Q: What does DFT-PBEsol give for a single Mn adatom at a type-A step edge (square microfacet) of Ti(0001) (remark: the same calculation in r2SCAN+rVV10 missed its lab check on metal adatoms; functionals disagree on its spin; one such structure, met by chance)?
A: The ΔE_ads relative to the free atom, after incorporation into or rearrangement of the surface is -4.560 eV.

Task: estimate the HSE06 ΔSCF on r2SCAN+rVV10 geometries result for a C atom (bonded to 3 F and C; C-F 1.33 to 1.37 Å, C-C 1.53 Å) of intact adsorbed hexafluoroacetylacetone (enol) on hydroxylated monoclinic HfO2(001) surface (7.6 bridging OH/nm²) (θ = 0.95 nm⁻²) (remark: not checked against measurements; at best metastable, as a reacted form is lower).
Answer: C 1s XPS chemical shift vs. gas-phase Hhfac (reference C bound to 3 F and C, heavy-neighbor distances 1.34, 1.34, 1.34 and 1.52 Å) -1.82 eV

Task: estimate the rev-vdW-DF2 with HSE06 band edges result for a K_i center in zinc-blende BAs (atoms exchanged with reservoirs of the pure elements) (remark: a lower state may be missing; not checked against measurements).
Answer: formation energy (EF = Eg/2) 8.83 eV and stable charge state q at midgap EF 1 e

Task: estimate the HSE06-D3(BJ)//r2SCAN+rVV10 result for the etch step *OH + *OH → *O + H2O(g) (H2O forming from OH and a neighbouring OH; once the site has reacted with 2 HBr) on bare bixbyite In2O3(111) (1.78 nm² cell) (remark: not checked against measurements; the initial surface may have a lower form; the product is barely a minimum).
Answer: reverse barrier height measured from the adsorbed product state 0.01 eV

Q: What does HSE06 on r2SCAN geometries give for an O atom (bonded to 2 Ga and 1 Zn; 3.32 Å from the defect) at interstitial H (charge -1; as a hydroxyl; nearest metals Zn at 2.4 Å, Ga at 2.4 Å, Ga at 2.4 Å, Zn at 2.5 Å and Ga at 2.6 Å) in a-Ga-Zn-O (cation ratio Ga:Zn = 2:1) (remark: such values missed their lab check; a learned potential made the glass; metals trap two of the electrons; includes a lasting rearrangement of the glass)?
A: The ¹⁷O C_Q is 6.04 MHz.

Task: estimate the harmonic transition-state theory on r2SCAN+rVV10//rev-vdW-DF2 result for the reaction NiCl2* + Si* → NiCl* + SiCl* on Ni/Si-terminated NiSi(111) precovered with 2.6 Si per nm² (supercell area of 1.16 nm²) (remark: the same calculation in rev-vdW-DF2 missed its lab check on clean surfaces' barriers; it may split as it lands; may be too fast, as any rise to the separated fragments isn't counted).
Answer: log10 of the forward rate coefficient in s⁻¹ per surface site at 200 °C, for unit coverages of the reactants 7.8, log10 of the forward rate coefficient in s⁻¹ per surface site at 300 °C, for unit coverages of the reactants 8.7 and log10 of the forward rate coefficient in s⁻¹ per surface site at 400 °C, for unit coverages of the reactants 9.2

Task: estimate the ωB97X-D3(BJ) result for the ligand-exchange pathway from Ga(C2H5)(CH3)2 + Zn(C2H5)2 to Ga(C2H5)2(CH3) + Zn(C2H5)(CH3) in the gas phase.
Answer: entropy of reaction at 298 K and 1 bar -4.7 J/(mol K) and ΔZPE of reaction -0.2 kJ mol⁻¹

Q: What does r2SCAN + T-matrix and Boltzmann transport give for Ga on Sn's site in rutile SnO2 (P42/mnm) (charge +1, no free-carrier scattering, 1e20 defects/cm³, averaged over directions) (remark: this method missed its lab check on dopants that give free carriers; the defect's scattering is probably a little low)?
A: The relative decrease in lattice thermal conductivity κL at 300 K is 33 % and the defect-induced thermal resistivity at 300 K is 11 m K/kW.

Q: What does r2SCAN with semicore states give for an O atom (bonded to 1 In, 1 Ga and 1 Zn at 1.84 to 2.08 Å) in a-InGaZnO (In:Ga:Zn = 2:3:1) (quenched sample no. 4, free of defects) (remark: such values missed their lab check; a learned potential made the glass)?
A: The ¹⁷O C_Q is 3.77 MHz.

Task: estimate the r2SCAN+rVV10//rev-vdW-DF2 result for the elementary step TiF4* → TiF3* + F* on the F-precovered (15.0 per nm²) Al-terminated Al3Ti(110) surface (supercell area of 1.4 nm²) (remark: the same calculation in rev-vdW-DF2 missed its lab check on clean surfaces' barriers; the layer has a lower arrangement that the search missed; the surface itself rearranges; the layer rearranges into a higher form than its reference, and a lower one may exist; may include a further rebuilding of the surface; a lower path, on which other bonds change too, may exist; only an estimate, as no saddle converged; it binds differently on the clean surface).
Answer: difference in gas-referenced transition-state energy between the covered and clean surfaces (covered − clean) 3.66 eV

Task: estimate the PW6B95-D3(BJ)//ωB97X-D3(BJ) result for an intermediate local minimum on the potential energy surface of the gas-phase protolysis Ta(NH2)Br4 + NH3 → Ta(NH2)2Br3 + HBr (total spin 0, its only reacting bonds being the reactant-side H-N and the product-side Ta-N) (remark: not checked against measurements).
Answer: relative enthalpy ΔH at 298 K (isolated reactants taken as zero) 21.6 kJ mol⁻¹

Task: estimate the r2SCAN+rVV10 result for the reaction HBr(g) → Br(surface) + 1/2 H2(g) on Rh(100) surface carrying 13.9 adsorbed bromine atoms per nm², with no termination before adsorption (1.15 nm² supercell) (remark: this method missed its lab check; a rebuilt layer, which a real surface needn't reach; its electronic state is in doubt).
Answer: mean energy of reaction for building up this coverage from zero -0.98 eV

Q: What does PBEsol (partly with r2SCAN force constants) + T-matrix and Boltzmann transport give for a Zn_Ga center in alpha-Ga2O3 (charge state +1, 2 unpaired electrons, free-carrier scattering neglected, directionally averaged) (remark: the same calculation in r2SCAN missed its lab check on dopants that give free carriers; the defect's scattering is probably a little low; leaves out scattering by the defect's spin or reorientation; the change in the bonds probably reaches beyond the atoms calculated; sensitive to a small gap between the defect's levels)?
A: The κL at 300 K with 1 × 10¹⁷ defects/cm³ is 15.3 W/(m K), the phonon heat conductivity for 1 × 10¹⁸ defects per cubic centimetre at 300 K is 15.2 W/(m K), the phonon contribution to the thermal conductivity at 300 K with 1 × 10¹⁹ defects per cm³ is 15.1 W/(m K), the lattice thermal conductivity (LTC) with 1 × 10^20 defects/cm^3 at T = 300 K is 14.1 W/(m K) and the κ_lat(300 K) at a defect concentration of 1×10²¹ cm⁻³ is 9.81 W/(m K).

Q: What does unimolecular rate theory on ωB97M-V//PBE0-D3(BJ) give for gaseous Al(CH3)I2 (10 Pa partial pressure, N2 buffer gas at 100 Pa) (remark: this method missed its lab check on main-group rates)?
A: The log10 of the upper limit to the total single-step unimolecular decomposition rate in s⁻¹ at 100 °C is -29.8.

Q: What does G0W0@ωB97X-D3(BJ)//ωB97X-D3(BJ) give for gaseous CoCl2(NMe3) (name: dichloro(trimethylamine)cobalt) (remark: not checked against measurements)?
A: The ionisation energy of occupied level 1, counted from the highest, degenerate levels grouped is 9.7 eV, the ionisation energy of occupied level 2, counted from the highest, degenerate levels grouped is 9.9 eV, the ionisation energy of occupied level 3, counted from the highest, degenerate levels grouped is 10.2 eV, the ionisation energy of occupied level 4, counted from the highest, degenerate levels grouped is 10.4 eV, the ionisation energy of occupied level 5, counted from the highest, degenerate levels grouped is 10.5 eV and the ionisation energy of occupied level 6, counted from the highest, degenerate levels grouped is 11.0 eV.

Q: What does HSE06 on r2SCAN+rVV10 geometries give for an α-In2Se3-structured Ga2Te3 single layer (relaxation started from the polar configuration with the tetrahedral metal site below the octahedral one) (remark: not checked against measurements; the polar form is unstable; another form is lower than the polar one)?
A: The valence band maximum at 0.30 of the way from Γ to M relative to the upper vacuum level is -5.551 eV and the CBM energy at the M point referenced to the top-surface vacuum level is -4.807 eV.

Q: What does harmonic transition-state theory on optB88-vdW//rev-vdW-DF2 give for the elementary step AlCl3* → AlCl2* + Cl* on the Cl-precovered (8.6 per nm²) Al-terminated Al3Ta(110) surface (supercell area of 1.4 nm²) (remark: the same calculation in rev-vdW-DF2 missed its lab check on clean surfaces' barriers; the layer has a lower arrangement that the search missed; the barrier may be far too high, as the path may not begin at the reactant's lowest pose; the surface itself rearranges; may include a further rebuilding of the surface; no saddle, and the path may rise further; may be too fast, as any rise to the separated fragments isn't counted)?
A: The log10 of the reactive sticking coefficient at 300 °C, neglecting site blocking by the layer is -16.7.

Q: What does RPBE//r2SCAN+rVV10 give for the reaction O-Si(NCO)3* + H2O → O-Si(NCO)2(OH)* + HNCO (co-reactant's ligand exchange; following O-H* + Si(NCO)4 → O-Si(NCO)3* + HNCO; the grafted Si is bonded to one O of the surface) on α-cristobalite SiO2(101) with 4.9 single silanols per nm² (1.63 nm² cell) (remark: not checked against measurements)?
A: The pre-reaction adsorption energy (negative = energetically favorable) is -0.39 eV, the ΔE from infinitely separated reactants to infinitely separated products is -0.40 eV, the E(separated products) − E(separated reactants) at the best site found is -0.47 eV, the reaction energy ΔE from non-interacting reactants to adsorbed products, desorption not included is -0.47 eV and the energy of desorption of the volatile reaction product is 0.07 eV.

Task: estimate the DD-r2SCAN result for a P_Ge center in alpha-quartz GeO2 (P3121) (spin-polarized, total moment 1 μB at charge state 0 and 0 μB at charge state -1) (remark: one charge is never the lowest (negative U); such values missed their lab check).
Answer: Eem for electron capture at q = 0 (vertical, if radiative) 0.77 eV, vertical optical ionization energy, electron to the conduction band, initial charge state -1 3.55 eV, Eem^vert (h⁺ capture, initial q = -1) 4.28 eV and vertical photoionisation energy for hole release from charge state 0 7.05 eV

Q: What does r2SCAN+rVV10//rev-vdW-DF2 give for SiF4 adsorbed on Si-terminated IrSi(011) (axes b < a < c) precovered with 15.3 Si per nm² (1.57 nm² cell) (remark: the same calculation in rev-vdW-DF2 missed its lab check on clean surfaces; the layer is metastable)?
A: The ΔE_ads (negative for stable adsorption) is -0.29 eV and the ΔE_ads relative to the clean surface (positive = weaker adsorption) is 0.04 eV.

Task: estimate the HSE06 on r2SCAN+rVV10 geometries result for layered hexagonal (held flat) AlN with Ca on 4.17% of the cation sites and Ge on 4.17% of the cation sites (stress-free, one quasi-random Al44Ca2Ge2N48 cell) (remark: not checked against measurements).
Answer: valence-band maximum relative to that of the wurtzite phase, aligned at the anions 0.76 eV and LUMO level relative to the wurtzite phase's LUMO, aligned at the anions -0.09 eV

Q: What does HSE06-D3(BJ)//r2SCAN+rVV10 give for the etch step (*Si)(*SiH)2Si• + CF3I(g) → (*Si)(*SiH)2SiI + CF3(g) (the dangling bond taking I from CF3I) on H-Si(110) surface with each top Si atom singly terminated (cell area 1.25 nm²) (remark: not checked against measurements)?
A: The energy of adsorption before reaction (negative = favourable) is -0.33 eV, the relative energy of the separated products (separated reactants = 0) is -0.75 eV, the adsorbed product complex energy with respect to the isolated reactants is -0.87 eV and the E_des of the gaseous product is 0.12 eV.

Q: What does DFT-r2SCAN give for an O atom (neighbours Ga at 1.93 Å (which has 3 O), In at 2.15 Å (6 O), In at 2.22 Å (5 O); 2.9 Å from the defect) at an O vacancy holding one H (charge 0; as H on metal; the missing O was bonded to 1 In, 2 Ga and 1 Zn; nearest metals Ga at 1.8 Å, In at 1.9 Å, Zn at 2.6 Å, Ga at 2.6 Å and In at 3.6 Å) in a-InGaZnO (In:Ga:Zn = 1:2:1) (remark: not checked against measurements; a learned potential made the glass; this form is never the stable one in HSE06)?
A: The ¹⁷O isotropic hfcc is -59.9 MHz, the smallest-magnitude principal value of the ¹⁷O hyperfine tensor is -45.8 MHz, the principal ¹⁷O HFCC (middle in magnitude) is -46.1 MHz and the largest-magnitude ¹⁷O A-tensor principal component is -87.7 MHz.

Task: estimate the DFT-r2SCAN result for layered hexagonal (held flat) AlN with Mg on 16.7% of the cation sites and Si on 16.7% of the cation sites (clamped to the wurtzite phase's (0001) plane at -2% biaxial strain, one quasi-random Al32Mg8Si8N48 cell) (remark: not checked against measurements).
Answer: energy relative to the wurtzite film 575.5 meV per formula unit